* ordered Cd$_{0.625}$Hg$_{0.125}$Zn$_{0.25}$Se (#156): SevenNet-l3i5+D3(BJ) (machine-learned potential) bulk modulus K 51 GPa
* AuPd$_2$Sn (#40): SevenNet-l3i5 (machine-learned potential) bulk modulus K 124 GPa
* SnSSe (#156), on the lattice of GeSSe: optB88-vdW bulk modulus K 69 GPa
* In2PAs (P3m1): PBE bulk modulus K 53 GPa
* Pt$_2$NBr (#115): MACE-MPA-0 (machine-learned potential) (remark: doubtful: it relaxed to a cell whose proportions differ from the given one's by over 8%) bulk modulus K 79 GPa
* ordered In$_{0.75}$Ga$_{0.25}$Se$_{0.75}$S$_{0.25}$ (#156): r²SCAN+rVV10 bulk modulus K 29 GPa
* CoAgCu (#156): EAM (force field) bulk modulus K 134 GPa
* Nb$_3$Co$_3$SnGeSi$_2$ (#6): PET-OMat-S (machine-learned potential) bulk modulus K 154 GPa
* ordered W$_{0.5}$Mo$_{0.5}$N (#156): PET-OMat-S (machine-learned potential) bulk modulus K 368 GPa
* fcc Rh: GFN1-xTB (tight binding) bulk modulus K 194 GPa [measured: bulk modulus 270.4 GPa (298 K, isothermal)]
* ordered Hf$_{0.5}$Ti$_{0.5}$VSi$_2$ (#6): PET-OMat-S (machine-learned potential) bulk modulus K 157 GPa
* NaAg2 (Fd-3m), at 2.5 GPa: PBE bulk modulus K 60 GPa
* GaAlAsSb (R3m): PET-MAD-S 1.6+D3(BJ) (machine-learned potential) bulk modulus K 61 GPa
* Al$_3$AsSb$_2$ (#156): MACE-MPA-0 (machine-learned potential) bulk modulus K 57 GPa
* ordered InP$_{0.25}$As$_{0.25}$Sb$_{0.5}$ (#160): PBEsol bulk modulus K 49 GPa
* ordered Cd$_{0.5}$Zn$_{0.5}$Se (#115): PET-MAD-S 1.6 (machine-learned potential) bulk modulus K 54 GPa